C$_{10}$H$_2$F$_2$O$_2$S$_2$ [C2/c]
functional: vdW-DF3-opt2
CBM effective mass: 4.56 mₑ

PbSnTe2 [P1]
functional: rev-vdW-DF2
cell volume per atom: 32.9 A^3/atom

Zn$_5$MgSe$_2$Te$_4$ [P3m1]
functional: PET-OMat-S (machine-learned potential)
elastic stiffness coefficient c$_{44}$: 16.49 GPa
ν$_{VRH}$: 0.304
v$_L$ (polycrystal): 3.738 km s⁻¹
transverse sound velocity v$_t$ of the polycrystalline aggregate: 1.985 km s⁻¹
elastic Debye temperature θ$_D$: 216.6 K

ordered Hg$_{0.4}$Zn$_{0.6}$Te [I-4m2], ε$_{biax}$ = -3% in the (001) plane
functional: SevenNet-l3i5 (machine-learned potential)
cell volume per atom: 31.6 A^3/atom

SnNa$_2$BrI$_3$ [I4mm], pressure: 1.5 GPa
functional: HSE
CBM effective mass: 0.13 mₑ

Co$_4$SrBaO$_8$ [P-3], uniaxial strain ε = +1.5% along [0001]
functional: GGA-PBEsol
cell volume per atom: 14.0 A^3/atom

LaCu5 [F-43m]
functional: r²SCAN
density of states within about 0.2 eV of the Fermi energy: 0.481 states/eV per atom
VRH shear modulus G: 26.77 GPa
Hill-averaged Young's modulus: 74.13 GPa
elastic stiffness coefficient c$_{11}$: 147.4 GPa
elastic stiffness coefficient c$_{12}$: 86.82 GPa
elastic stiffness coefficient c$_{44}$: 24.66 GPa

Cd$_5$MgS$_4$Te$_2$ [P3m1]
functional: GGA-PBEsol
lowest ω$_{opt}$(Γ) (< 0 if imaginary): 17.04 1/cm

Al$_4$B$_3$P$_3$As$_4$ [R3m], uniaxial strain ε = +1.5% along [0001]
functional: r²SCAN
avg. transverse strain ε$_T$: -0.300 %

AlHgCoRh [F-43m]
functional: GGA-PBEsol
net spin moment: 0.05 Bohr magnetons per atom

BiAlMg$_2$O$_6$ [R3]
functional: r²SCAN
optical transition energy (median): 8.146 eV

YLaO$_2$Te [I4mm], ε$_{biax}$ = -0.8% in the (001) plane
functional: r2SCANh
theoretical band gap: 2.48 eV

AlCr$_2$Zr$_2$C$_3$ [P6$_3$/mmc]
functional: GGA-PBEsol
density of states within about 0.4 eV of the Fermi energy: 0.505 states/eV per atom
spin polarization near E$_F$: 34.28 %
highest spin moment of any atom: 1.668 Bohr magnetons

GeSb$_4$Se$_7$ [P-3m1]
functional: rev-vdW-DF2
elastic stiffness coefficient c$_{44}$: 29.97 GPa
ν$_{VRH}$: 0.233

SnCaSrP$_2$ [Cmc2$_1$], using the SrCaZnP$_2$ cell parameters
functional: r²SCAN
⟨d$_{NN}$⟩: 2.724 Å
mean distance between the tin site and the 4 closest atoms: 2.777 Å

InC$_4$S$_2$F$_2$ [P-1]
functional: rev-vdW-DF2
volumetric mass density: 3.226 g cm⁻³
⟨d$_{NN}$⟩: 1.597 Å
length of lattice vector a: 4.736 Å
b-axis length: 6.537 Å
lattice constant c: 9.422 Å
average first-shell bond length around the S site: 1.756 Å

Y4IrNi3 [I4/mmm]
functional: r²SCAN
volumetric mass density: 7.763 g cm⁻³
⟨d$_{NN}$⟩: 2.920 Å
length of lattice vector a: 4.779 Å
lattice constant c: 27.12 Å
mean distance between the iridium site and the 8 closest atoms: 2.936 Å

AgCo$_6$Ni [P4/mmm], pressure: 6 GPa
functional: optPBE-vdW
net spin moment: 1.31 Bohr magnetons per atom

Gd$_3$SbO$_3$ [C2/m], pressure: 10 GPa
functional: GGA-PBEsol
remark: not the ground state
distance from Gd to its farthest first-shell neighbor: 2.412 Å
ΔV/V$_0$: -8.680 %

Zn$_2$Cd$_4$S$_3$Te$_3$ [P3m1]
functional: GGA-PBEsol
remark: doubtful: the gap is so narrow that the bands may be crossed or inverted
theoretical band gap: 0.07 eV

Ce2PdIn8 [P4/mmm], at 2 GPa
functional: GGA-PBEsol
ΔV/V$_0$: -2.592 %

InZnAu$_2$La [P4/nmm]
functional: MACE-MPA-0 (machine-learned potential)
remark: doubtful: it relaxed to a cell whose proportions differ from the given one's by over 8%
formation enthalpy: -0.54 eV per atom

PdFe$_2$B$_2$ [P4/mbm]
functional: HISS
theoretical band gap: 0.00 eV

Ba$_4$SbAsBr$_2$ [I-4m2]
functional: GGA-PBEsol
theoretical band gap: 0.40 eV

Pt$_2$HfNbSe$_8$ [C2/m]
functional: HSE
density of states within about 0.4 eV of the Fermi energy: 0.204 states/eV per atom

NbW2Mo3Co7 [R3m], -3.6% biaxial strain in the (0001) plane
functional: PET-OMat-S (machine-learned potential)
strain energy: 56.32 meV atom⁻¹
mean biaxial stress (tension positive): -21.02 GPa

CrZn$_2$Se$_4$ [P-42m]
functional: rev-vdW-DF2
volumetric mass density: 4.612 g cm⁻³
⟨d$_{NN}$⟩: 2.381 Å
length of lattice vector a: 5.733 Å
lattice constant c: 5.463 Å
mean distance between the zinc site and the 4 closest atoms: 2.479 Å

TaVCo6 [Pmm2]
functional: GGA-PBEsol
density of states within about 0.2 eV of the Fermi energy: 1.241 states/eV per atom
spin polarization near E$_F$: -12.87 %
VRH shear modulus G: 117.2 GPa
Hill-averaged Young's modulus: 298.2 GPa
highest spin moment of any atom: 0.696 Bohr magnetons
ν$_{VRH}$: 0.272

Mo$_6$W$_2$Nb$_3$Ta [Immm]
functional: r²SCAN
cell volume per atom: 16.4 A^3/atom

Ga$_2$InTeSe$_2$ [P3m1]
functional: HSE06+D3
cell volume per atom: 28.6 A^3/atom

CO2 [P42/mnm], at 1.5 GPa
functional: TASK
CBM effective mass: 2.32 mₑ

Ni$_3$Si [Pm-3m], ε$_{biax}$ = -1% in the (110) plane
functional: LDA
cell volume per atom: 10.0 A^3/atom